Calculated properties

When CdGaSbTe (R3m) is calculated with r2SCAN+D3(BJ) (remark: doubtful: the gap is so narrow that the bands may be inverted), the mean electron effective mass is 0.02 m_e.